At the HSEsol level, Hf6NiBi2 (P-62m) shows a computed band gap of 0.0 eV.

According to SOGGA, ZrTaS2Te2 (P3m1) has a computed band gap of 0.0 eV.

At the optB88-vdW level, Zr6InSi (P-6m2) shows a computed band gap of 0.0 eV.

At the DFT (LDA) level, Hg8Te3Se5 (Cm) (remark: doubtful: the gap is so narrow that the bands may be crossed or inverted) shows a computed band gap of 0.0 eV.